Calculated properties

r2SCAN+rVV10 gives a wurtzite Al0.67Sc0.33N(0001) film sandwiched between two W(110) electrodes under short-circuit boundary conditions (8 cation planes thick, ordered alloy with zigzag chains of the rarer cation, bcc W strained to fit the film, abrupt single-domain model, polarized from bottom to top, with one N moved from the film's outermost layer into the electrode at the bottom interface, one per 83 Å², neutral cell, planes counted from the interface that the polarization points away from) (remark: not checked against measurements) an average Bader charge of the cations in cation plane 1 of 2.11 e, an average Bader charge of the cations in cation plane 2 of 2.23 e, an average Bader charge of the cations in cation plane 3 of 2.23 e, an average Bader charge of the cations in cation plane 4 of 2.22 e, an average Bader charge of the cations in cation plane 5 of 2.22 e and an average Bader charge of the cations in cation plane 6 of 2.22 e. transition-state theory with Eckart tunneling on ωB97M-V//ωB97X-D3(BJ) predicts that the gas-phase abstraction Ir(EtCp)(CO)2 + O → Ir(cyclo[C(CHCH3)CHCHCHCH])(CO)2 + OH (remark: not checked against measurements; overstated, as the saddle lies below the reactants) has a log10(k∞/k_coll) at 100 °C of -0.2, a log10(k∞/k_coll) at 200 °C of -0.7, a log10(k∞/k_coll) at 300 °C of -1.1 and a log10(k∞/k_coll) at 400 °C of -1.4.